First-principles data

According to harmonic transition-state theory on optB88-vdW//rev-vdW-DF2, N₂H₄* → NH₂NH* + H*, Ru(0001), 1.3 chd nm⁻² precoverage (1.59 nm² cell, chd: 1,3-cyclohexadiene) (remark: the same calculation in rev-vdW-DF2 missed its lab check on clean surfaces' barriers; the search may have missed a lower arrangement of the layer) has a log10 of the forward rate constant in s⁻¹ at 200 °C of 7.2, a log10 of the forward rate constant in s⁻¹ at 300 °C of 8.3, a log10 of the forward rate constant in s⁻¹ at 400 °C of 9.1 and a log₁₀(k_−1/s⁻¹), reverse step, per site with θ = 1 for each reacting adsorbate, T = 300 °C of 1.0. According to harmonic transition-state theory on rev-vdW-DF2, the reaction CHCHCC* → CHCC* + CH* on Si/Ti-terminated Ti5Si3(0001) (remark: this method missed its lab check on barriers; the program warned about an electronic state; a much lower path may exist) has a log10 of the forward rate constant in s⁻¹ at 200 °C of -2.9, a log10 of the forward rate constant in s⁻¹ at 300 °C of -0.1, a log10 of the forward rate constant in s⁻¹ at 400 °C of 1.9 and a log₁₀(k_−1/s⁻¹), reverse step, per site with θ = 1 for each reacting adsorbate, T = 300 °C of -7.8. At the harmonic transition-state theory on r²SCAN+rVV10//rev-vdW-DF2 level, the reaction Mo(CO)4* → Mo(CO)3* + CO* on Mo/Si-terminated tetragonal MoSi2(110) (remark: the same calculation in rev-vdW-DF2 missed its lab check on barriers; a ligand is bound by another atom than usual) shows a log10 of the forward rate constant in s⁻¹ at 200 °C of 11.2, a log10 of the forward rate constant in s⁻¹ at 300 °C of 11.7 and a log10 of the forward rate constant in s⁻¹ at 400 °C of 12.0. At the harmonic transition-state theory on r²SCAN+rVV10//rev-vdW-DF2 level, dissociation of adsorbed cyclo[CCHCH(O)CHCH] into cyclo[CCCHCH(O)CH]* and H* on Rh(100) (remark: the same calculation in rev-vdW-DF2 missed its lab check on barriers) shows a log10 of the forward rate constant in s⁻¹ at 200 °C of 8.2, a log10 of the forward rate constant in s⁻¹ at 300 °C of 9.1, a log10 of the forward rate constant in s⁻¹ at 400 °C of 9.8 and a log₁₀(k_−1/s⁻¹), reverse step, per site with θ = 1 for each reacting adsorbate, T = 300 °C of 8.5. According to harmonic transition-state theory on RPBE//rev-vdW-DF2, the reaction N2H4* → 2 NH2* on Ir(111) precovered with 2.5 Me-amd per nm² (1.61 nm² cell, Me-amd: N,N'-dimethylacetamidinate) has a log10 of the forward rate constant in s⁻¹ at 200 °C of 6.3, a log10 of the forward rate constant in s⁻¹ at 300 °C of 7.4, a log10 of the forward rate constant in s⁻¹ at 400 °C of 8.1 and a log₁₀(k_−1/s⁻¹), reverse step, per site with θ = 1 for each reacting adsorbate, T = 300 °C of -2.3. At the harmonic transition-state theory on optB88-vdW//rev-vdW-DF2 level, the surface reaction CH₃OH(ads) → CH₂OH(ads) + H(ads) on Mo(110) precovered with 2.3 ethylcyclopentadienyl groups per nm² (1.75 nm² surface supercell) (remark: the same calculation in rev-vdW-DF2 missed its lab check on clean surfaces' barriers) shows a log10 of the forward rate constant in s⁻¹ at 200 °C of 4.6, a log10 of the forward rate constant in s⁻¹ at 300 °C of 5.8, a log10 of the forward rate constant in s⁻¹ at 400 °C of 6.6 and a log₁₀(k_−1/s⁻¹), reverse step, per site with θ = 1 for each reacting adsorbate, T = 300 °C of 2.0. At the harmonic transition-state theory on r²SCAN+rVV10//rev-vdW-DF2 level, the reaction NiCl* + H* → Ni* + HCl* on Al-terminated NiAl(100) (remark: the same calculation in rev-vdW-DF2 missed its lab check on barriers; freeing the products takes more than this barrier; the path's real top is probably higher; only an estimate, as no saddle converged; a reactant or product has no intact minimum) shows a log10 of the forward rate constant in s⁻¹ at 200 °C, per site at unit coverages of -13.5, a log10 of the forward rate constant in s⁻¹ at 300 °C, per site at unit coverages of -8.7 and a log10 of the forward rate constant in s⁻¹ at 400 °C, per site at unit coverages of -5.3. At the harmonic transition-state theory on r²SCAN+rVV10//rev-vdW-DF2 level, the reaction Cu(P(CH3)3)(Cp)* + H* → Cu(P(CH3)3)* + CpH* on Al/Cu-terminated θ-CuAl2(101) (remark: the same calculation in rev-vdW-DF2 missed its lab check on barriers; a bond is so stretched that an adsorbate may be little more than its pieces; only an estimate, as no saddle converged) shows a log10 of the forward rate constant in s⁻¹ at 200 °C, per site at unit coverages of 4.4, a log10 of the forward rate constant in s⁻¹ at 300 °C, per site at unit coverages of 5.8 and a log10 of the forward rate constant in s⁻¹ at 400 °C, per site at unit coverages of 6.9. At the harmonic transition-state theory on optB88-vdW//rev-vdW-DF2 level, Mo(NH)(PF₃)₄* → Mo(PF₃)₄* + NH* on the Mo/N-terminated β-Mo₂N(001) surface (remark: the same calculation in rev-vdW-DF2 missed its lab check on barriers; a bond is so stretched that an adsorbate may be little more than its pieces; further bonds break past the saddle) shows a log10 of the forward rate constant in s⁻¹ at 200 °C of 8.7, a log10 of the forward rate constant in s⁻¹ at 300 °C of 9.5 and a log10 of the forward rate constant in s⁻¹ at 400 °C of 10.1. According to harmonic transition-state theory on RPBE//rev-vdW-DF2, the reaction Ni(EtCp)2* → Ni(EtCp)* + (EtCp)* on Ni/Si-terminated NiSi(111) precovered with 1.3 (EtCp) per nm² (1.54 nm² cell) (remark: DFT didn't follow the whole path) has a log10 of the forward rate constant in s⁻¹ at 200 °C of -2.7, a log10 of the forward rate constant in s⁻¹ at 300 °C of 0.0, a log10 of the forward rate constant in s⁻¹ at 400 °C of 1.9 and a log₁₀(k_−1/s⁻¹), reverse step, per site with θ = 1 for each reacting adsorbate, T = 300 °C of -14.7. According to harmonic transition-state theory on optB88-vdW//rev-vdW-DF2, H atom transfer from adsorbed HCO to the Si-terminated Mo₅Si₃(110) surface, leaving CO* (remark: the same calculation in rev-vdW-DF2 missed its lab check on barriers) has a log10 of the forward rate constant in s⁻¹ at 200 °C of 5.7, a log10 of the forward rate constant in s⁻¹ at 300 °C of 7.1, a log10 of the forward rate constant in s⁻¹ at 400 °C of 8.0 and a log₁₀(k_−1/s⁻¹), reverse step, per site with θ = 1 for each reacting adsorbate, T = 300 °C of -0.3. According to harmonic transition-state theory on RPBE//rev-vdW-DF2, the reaction AlI* → Al* + I* on Al-terminated Ni2Al3(10-11) has a log10 of the forward rate constant in s⁻¹ at 200 °C of 7.4, a log10 of the forward rate constant in s⁻¹ at 300 °C of 8.3, a log10 of the forward rate constant in s⁻¹ at 400 °C of 8.9, a log₁₀(k_−1/s⁻¹), reverse step, per site with θ = 1 for each reacting adsorbate, T = 300 °C of 6.2 and a log10 of the reaction probability per gas-surface collision at 300 °C of 0.0. According to harmonic transition-state theory on optB88-vdW//rev-vdW-DF2, the surface reaction CHCHCHCHC_ads → CCHCHCHC_ads + H_ads on single-crystal Pt(111) (remark: the same calculation in rev-vdW-DF2 missed its lab check on barriers) has a log10 of the forward rate constant in s⁻¹ at 200 °C of 8.1, a log10 of the forward rate constant in s⁻¹ at 300 °C of 9.1, a log10 of the forward rate constant in s⁻¹ at 400 °C of 9.9 and a log₁₀(k_−1/s⁻¹), reverse step, per site with θ = 1 for each reacting adsorbate, T = 300 °C of 5.1. According to harmonic transition-state theory on optB88-vdW//rev-vdW-DF2, CH₂CH* → CH₂* + CH* on Al/Ru-terminated RuAl(110) (remark: the same calculation in rev-vdW-DF2 missed its lab check on barriers) has a log10 of the forward rate constant in s⁻¹ at 200 °C of 2.9, a log10 of the forward rate constant in s⁻¹ at 300 °C of 4.8, a log10 of the forward rate constant in s⁻¹ at 400 °C of 6.1 and a log₁₀(k_−1/s⁻¹), reverse step, per site with θ = 1 for each reacting adsorbate, T = 300 °C of 2.2. According to harmonic transition-state theory on optB88-vdW//rev-vdW-DF2, the reaction Ta(NH2)Cp2* → TaCp2(NH)* + H* on N-terminated ε-TaN(10-11) (remark: the same calculation in rev-vdW-DF2 missed its lab check on barriers) has a log10 of the forward rate constant in s⁻¹ at 200 °C of 2.6, a log10 of the forward rate constant in s⁻¹ at 300 °C of 4.6, a log10 of the forward rate constant in s⁻¹ at 400 °C of 6.0 and a log₁₀(k_−1/s⁻¹), reverse step, per site with θ = 1 for each reacting adsorbate, T = 300 °C of -6.5. According to harmonic transition-state theory on r²SCAN+rVV10//rev-vdW-DF2, the reaction Al(CH₃)₂F* → Al(CH₃)F* + CH₃* on Al-terminated D0₂₃-ZrAl₃(110) (remark: the same calculation in rev-vdW-DF2 missed its lab check on barriers) has a log10 of the forward rate constant in s⁻¹ at 200 °C of 12.4, a log10 of the forward rate constant in s⁻¹ at 300 °C of 12.5, a log10 of the forward rate constant in s⁻¹ at 400 °C of 12.5, a log₁₀(k_−1/s⁻¹), reverse step, per site with θ = 1 for each reacting adsorbate, T = 300 °C of 11.9 and a log10 of the reaction probability per gas-surface collision at 300 °C of 0.0. According to harmonic transition-state theory on optB88-vdW//rev-vdW-DF2, the reaction CHCHCHCHC* → CHCHCHC* + CH* on Al/Cu-terminated η2-CuAl(001) (axes b < c < a) (remark: the same calculation in rev-vdW-DF2 missed its lab check on barriers) has a log10 of the forward rate constant in s⁻¹ at 200 °C of -1.4, a log10 of the forward rate constant in s⁻¹ at 300 °C of 1.1, a log10 of the forward rate constant in s⁻¹ at 400 °C of 2.8 and a log₁₀(k_−1/s⁻¹), reverse step, per site with θ = 1 for each reacting adsorbate, T = 300 °C of 3.8. At the harmonic transition-state theory on rev-vdW-DF2 level, the bond-breaking step SiHOCH(CH₃)₂* → CH₃CH(CH₃)O* + SiH* on C54-TiSi₂(131) (a < b < c) terminated in Si/Ti (remark: this method missed its lab check on barriers) shows a log10 of the forward rate constant in s⁻¹ at 200 °C of 11.7, a log10 of the forward rate constant in s⁻¹ at 300 °C of 11.9, a log10 of the forward rate constant in s⁻¹ at 400 °C of 12.0 and a log₁₀(k_−1/s⁻¹), reverse step, per site with θ = 1 for each reacting adsorbate, T = 300 °C of 7.9. According to harmonic transition-state theory on optB88-vdW//rev-vdW-DF2, CH₂CHCH₂(ads) → CH₂CCH₂(ads) + H(ads) on Ni-terminated δ-Ni₂Si(100) (axes b < a < c), Cl-precovered at 1.9 nm⁻² (1.05 nm² surface supercell) (remark: the same calculation in rev-vdW-DF2 missed its lab check on clean surfaces' barriers) has a log10 of the forward rate constant in s⁻¹ at 200 °C of 0.1, a log10 of the forward rate constant in s⁻¹ at 300 °C of 2.3 and a log10 of the forward rate constant in s⁻¹ at 400 °C of 3.9. At the harmonic transition-state theory on optB88-vdW//rev-vdW-DF2 level, the decomposition of surface-bound CH₃I to surface-bound CH₃ and I on Si-terminated ZrSi₂(021) (c < a < b) (remark: the same calculation in rev-vdW-DF2 missed its lab check on barriers) shows a log10 of the forward rate constant in s⁻¹ at 200 °C of 5.9, a log10 of the forward rate constant in s⁻¹ at 300 °C of 7.1, a log10 of the forward rate constant in s⁻¹ at 400 °C of 7.9, a log₁₀(k_−1/s⁻¹), reverse step, per site with θ = 1 for each reacting adsorbate, T = 300 °C of -10.9 and a log10 of the reaction probability per gas-surface collision at 300 °C of -2.0. According to harmonic transition-state theory on rev-vdW-DF2, AlCl₃* dissociation into AlCl₂* and Cl* on Al-terminated Al₃Ta(110) with 5.7 preadsorbed I atoms per nm² (in-plane cell area 1.4 nm²) (remark: this method missed its lab check on clean surfaces' barriers; may be too fast, as any rise to the separated fragments isn't counted) has a log10 of the forward rate constant in s⁻¹ at 200 °C of 6.1, a log10 of the forward rate constant in s⁻¹ at 300 °C of 7.2 and a log10 of the forward rate constant in s⁻¹ at 400 °C of 7.9. According to harmonic transition-state theory on r²SCAN+rVV10//rev-vdW-DF2, the reaction Co(iPr-amd)2* → Co(CH3CH(CH3)NC(CH3)NC(CH3)CH3)(iPr-amd)* + H* on Co/Si-terminated CoSi(100) precovered with 14.1 Si per nm² (1.56 nm² cell, iPr-amd: N,N'-diisopropylacetamidinate) (remark: the same calculation in rev-vdW-DF2 missed its lab check on clean surfaces' barriers; the surface itself rearranges; DFT didn't follow the whole path; the slab's lower magnetic state isn't used; may be too fast, as any rise to the separated fragments isn't counted; may be bound too weakly, as this method favours another spin) has a log10 of the forward rate constant in s⁻¹ at 200 °C of -3.0, a log10 of the forward rate constant in s⁻¹ at 300 °C of -0.6, a log10 of the forward rate constant in s⁻¹ at 400 °C of 1.2 and a log10 of the reaction probability per gas-surface collision at 300 °C of -6.7. At the harmonic transition-state theory on rev-vdW-DF2 level, the surface reaction SiH₃N(CH₃)₂_ad → SiH₂N(CH₃)₂_ad + H_ad on Si-terminated Mo₃Si(110) in the presence of 8.9 coadsorbed Cl per nm² (1.35 nm² surface supercell) (remark: this method missed its lab check on clean surfaces' barriers; the layer rearranges into a higher form than its reference, and a lower one may exist; may be too fast, as any rise to the separated fragments isn't counted) shows a log10 of the forward rate constant in s⁻¹ at 200 °C of -5.7, a log10 of the forward rate constant in s⁻¹ at 300 °C of -2.8, a log10 of the forward rate constant in s⁻¹ at 400 °C of -0.8 and a log10 of the reactive sticking probability at 300 °C, assuming no blocking by the layer of -15.6.